Computed values

With DFT-r2SCAN, we obtain for VP₄/3C-SiC(110) a γ_int of 1.94 J m-2.